First-principles data

Crystal, Space group, Case, Functional, Remark, Defect formation energy [eV]
ZnSe (zinc monoselenide), -, "V_Zn⁰, in the zinc-rich limit, using a cell of 32 atoms", PBE+D3, doubtful: it includes the strain energy of another functional's geometry, 3.17
layered α-lithium aluminium oxide, -, "V_O⁰, 28-atom supercell, referenced to the pure elements", GGA-PBEsol, -, 6.92
MoTaS2Se2, P-6m2, "Cu_i⁰, 24-atom supercell, referenced to the pure elements", r2SCAN+D3(BJ)-ATM, -, -0.28
tetragonal rutile tin(IV) oxide, -, "O_i⁰, in the tin-rich limit, using a cell of 24 atoms", GGA-PBEsol, -, 4.90
TlMo3Te3, P63/m, "C_i⁰, 28-atom supercell, referenced to the pure elements", GGA-PBEsol, -, 2.08
NbTaVC3, P3m1, "neutral vanadium antisite on the niobium site, 24-atom supercell, referenced to the pure elements", PET-OMat-S (machine-learned potential), -, 0.35
GaIn2BiO6, R3, "V_In⁰ (site 1 of 2), 30-atom supercell, referenced to the pure elements", GGA-PBE, -, 5.30
TiMg2GeO6, R3, "V_Mg⁰ (site 2 of 2), 40-atom supercell, referenced to the pure elements", r²SCAN, -, 9.72
Al2O3 (aluminum(III) oxide), R3m, "V_O⁰ (site 1 of 3), in the oxygen-rich limit, using a cell of 35 atoms", r²SCAN, -, 6.18
NbSiC2, P3m1, "V_Nb⁰ (site 1 of 3), 48-atom supercell, referenced to the pure elements", GGA-PBE, doubtful: it includes the strain energy of another functional's geometry, 3.93
ordered Sn1.5Ge0.5SiN4, Pm, "Si_Sn⁰ (site 2 of 3), 28-atom supercell, referenced to the pure elements", MS2, doubtful: it includes the strain energy of another functional's geometry, -2.39
ordered Hf0.5Zr0.5S1.5Te0.5, P3m1, "V_S⁰ (site 1 of 3), 24-atom supercell, referenced to the pure elements", r2SCAN+rVV10, doubtful: it includes the strain energy of another functional's geometry, 4.71
ordered In0.5Ga0.25Al0.25As, Pmm2, "V_Al⁰, 32-atom supercell, referenced to the pure elements", DFT-LDA, doubtful: it includes the strain energy of another functional's geometry, 4.20
ordered GaTe0.5Se0.5, -, "Se_Ga⁰ (next to 1 Ga and 3 Se) in a sheet, 36-atom supercell, referenced to the pure elements", DFT-LDA, doubtful: it includes the strain energy of another functional's geometry, 2.00
2H-tantalum disulphide, -, "V_Ta⁰, in the tantalum-rich limit, using a cell of 24 atoms", PBE+D3(BJ), -, 5.70
AlGa2PAs2, I-4m2, "As_P⁰, 30-atom supercell, referenced to the pure elements", DFT-LDA, doubtful: it includes the strain energy of another functional's geometry, 0.06
SnTiS4, P2/m, "S_Sn⁰, 24-atom supercell, referenced to the pure elements", PBE+D3(BJ), -, 1.99
ordered Ge0.75Si0.25, P63mc, "V_Ge⁰ (next to 1 Ge and 3 Si), in the germanium-rich limit, using a cell of 32 atoms", DFT-LDA, doubtful, 2.30
Re2C, P63/mmc, "V_Re⁰, in the carbon-rich limit, using a cell of 24 atoms", GGA-PBE, -, 4.38
PtIr7, Cmmm, "V_Pt⁰, in the iridium-rich limit, using a cell of 32 atoms", PET-OMat-S (machine-learned potential), -, 1.65
ordered Sn0.5Ge0.5, P63mc, "Ge_Sn⁰, in the germanium-rich limit, using a cell of 36 atoms", SevenNet-l3i5 (machine-learned potential), -, 0.14
C54-titanium disilicide, -, "V_Ti⁰, in the titanium-rich limit, using a cell of 36 atoms", r²SCAN, doubtful: it includes the strain energy of another functional's geometry, 4.07
Ir2RuTiO8, Pmmm, "V_Ir⁰ (site 1 of 2), 24-atom supercell, referenced to the pure elements", GGA-PBE, doubtful, 2.80
Si3CO8, C2, "neutral O vacancy (site 1 of 4), 24-atom cell, from the pure elements", PBE+D3(BJ), doubtful: it includes the strain energy of another functional's geometry, 5.01